Formula	System	Functional	Remark	Result
amorphous SiO2 with 4.1 OH per nm²	tricarbonyl(2,3-dimethylbutadiene)ruthenium adsorbed on a full inhibitor layer of butylphosphonic acid (bound by BuPO3H2 + OH* → PC4H10O3* + H2O; 3.4 per nm²), less one molecule per cell,, 1.45 nm² cell, gas at 10 Pa	transition-state theory on optB88-vdW//r2SCAN+rVV10	not checked against measurements; one patch of a glass that a learned potential made; the slab has a lower form; with estimated vibrations	base-10 logarithm of the equilibrium fractional coverage of the intact adsorbate at 250 °C, without reactions -4.2
a-Si₃N₄ with an areal density of 4.3 per nm² for NH₂ and 4.3 per nm² for NH	CF3C2H4SH adsorbed, cell footprint 1.16 nm², gas pressure set to 10 Pa	transition-state theory on optB88-vdW//r2SCAN+rVV10	not checked against measurements; one patch of a glass that a learned potential made; the slab has a lower form	base-10 logarithm of the equilibrium fractional coverage of the intact adsorbate at 250 °C, without reactions -5.8
bare W(110)	H2O adsorbed on a full inhibitor layer of 2,2,6,6-tetramethyl-3,5-heptanedione (enol) (bound by Hthd → C11H19O2* + ½ H2; 1.3 per nm²), 1.48 nm² cell, gas at 10 Pa	transition-state theory on r2SCAN+rVV10	this method missed its lab check on layers' densities and losses	base-10 logarithm of the equilibrium fractional coverage of the intact adsorbate at 250 °C, without reactions -5.4
Ru (0001), bare	bis(ethylcyclopentadienyl)ruthenium adsorbed on a full inhibitor layer of (dimethylamino)trimethylsilane (bound by SiMe3(NMe2) → SiC5H14N* + ½ H2; 1.9 per nm²), less one molecule per cell,, cell footprint 1.57 nm², gas pressure set to 10 Pa	transition-state theory on optB88-vdW//r2SCAN+rVV10	not checked against measurements; with estimated vibrations	base-10 logarithm of the equilibrium fractional coverage of the intact adsorbate at 250 °C, without reactions -3.5
clean (100)-oriented TiN surface	bis(ethylcyclopentadienyl)ruthenium adsorbed on a full inhibitor layer of N,N-dimethylaniline (bound by PhNMe2 → C8H10N* + ½ H2; 2.2 per nm²), less one molecule per cell,, cell footprint 1.78 nm², gas pressure set to 10 Pa	transition-state theory on rev-vdW-DF2//r2SCAN+rVV10	not checked against measurements; its electronic state is in doubt; with estimated vibrations	base-10 logarithm of the equilibrium fractional coverage of the intact adsorbate at 250 °C, without reactions -3.6
amorphous Al2O3 with 7.2 OH per nm²	MoCl5 adsorbed on a full inhibitor layer of iodoethane (bound by EtI + H* → C2H5* + HI; 4.5 per nm²), less one molecule per cell,, 1.11 nm² cell, gas at 10 Pa	transition-state theory on HSE06-D3(BJ)//r2SCAN+rVV10	not checked against measurements; a better pose may have been missed; one patch of a glass that a learned potential made; the slab has a lower form; with estimated vibrations	base-10 logarithm of the equilibrium fractional coverage of the intact adsorbate at 400 °C, without reactions -7.3